Computed values

Q: What does r²SCAN give for MoGaB [Cmcm]?
A: The magnetic moment is 0.0 μB/atom.